1. LaSiAl3 [I4mm]: OFR2 volume 19.9 Å³ per atom